First-principles data

Within PBEsol+D3(BJ), Cs2Rb2AgAuP2 (space group C2) is found to have a hole mass (harmonic mean over directions) of 1.604 m_e.